DFT results

[GGA-PBEsol] (110)-oriented CoRhMnSi surface (F-43m), d_slab = 4.1 Å: computed bandgap = 0.00 eV
[HISS] Zn4Ni2Y, (100) surface slab, around 10 Å in thickness, indices relative to the ordered structure's axes: vacuum work function = 4.03 eV
[GGA-PBEsol] (110)-oriented Ga2GeBi surface (I-42d), d_slab = 10.6 Å: surface energy = 0.53 J m-2
[MACE-MPA-0 (machine-learned potential)] Bi2Ti3HfP2 (P3m1): enthalpy of formation = -0.77 eV atom⁻¹
[MS0] Co2PdSi2 (P4/mbm), Bi substituting for Si, 1 in 12: density of states within about 0.4 eV of the Fermi energy = 0.523 states/eV per atom
[r²SCAN] FeRuP2 (Pmc2_1): longitudinal sound speed in the polycrystalline material = 7.126 km s⁻¹, v_t (polycrystal) = 4.091 km s⁻¹, Θ_D (elastic) = 585.8 K
[r²SCAN] V2ZrHf5N8 (P4mm) (remark: doubtful: it includes the strain energy of another functional's geometry): enthalpy of formation = -1.74 eV atom⁻¹
[r²SCANh] GaAl3InSb5 (Cm) (remark: doubtful: it includes the strain energy of another functional's geometry): energy relative to the composition-weighted average of InAl4Sb5 and InGa4Sb5 in their Imm2 forms = 0.909 meV/atom